Simulation summary

According to MACE-MPA-0 (machine-learned potential), Hf3FeRh2 [P4/mmm] ((001) plane strained biaxially by +2.4%) has an E_strained − E_unstrained of 8.941 meV per atom and a mean in-plane stress (negative in compression) of 3.797 GPa.

According to SevenNet-l3i5 (machine-learned potential), Mn3CuAl4 [Pmmm] ((001) plane strained biaxially by -2.4%) has an E_strained − E_unstrained of 13.70 meV per atom and a mean in-plane stress (negative in compression) of -7.691 GPa.

According to SevenNet-l3i5 (machine-learned potential), FeSi-type CrGe (under uniaxial strain of +1.5% in the [111] direction, other dimensions fixed) has an E_strained − E_unstrained of 2.194 meV per atom and a longitudinal stress in uniaxial tension (+) or compression (−) of 3.408 GPa.

According to PET-OMat-S+D3(BJ) (machine-learned potential), TlGaSSe [P3m1] (+2.25% uniaxial strain along [1-100]) has an E_strained − E_unstrained of 2.214 meV per atom and a longitudinal stress in uniaxial tension (+) or compression (−) of 1.246 GPa.

According to PET-OMat-S (machine-learned potential), FeCoPd6 [P4/mmm] ((001) plane strained biaxially by -1.5%) has an E_strained − E_unstrained of 3.576 meV per atom and a mean in-plane stress (negative in compression) of -2.719 GPa.

At the PET-OMat-S (machine-learned potential) level, Fe2CoNi5 [Pmmm] (uniaxial strain ∥ [001]: -1.2%) shows an E_strained − E_unstrained of 0.678 meV per atom and a longitudinal stress in uniaxial tension (+) or compression (−) of -1.626 GPa.

At the r²SCAN level, Al3B4P5As2 [Imm2] ((010) plane strained biaxially by +0.75%) shows an E_strained − E_unstrained of 1.535 meV per atom and a mean in-plane stress (negative in compression) of 2.143 GPa.

According to PET-OMat-S (machine-learned potential), LaY5Sb6 [C2/m] (strained +3% in shear between [100] and [010]) has an E_strained − E_unstrained of 2.621 meV per atom and a shearing stress of 0.916 GPa.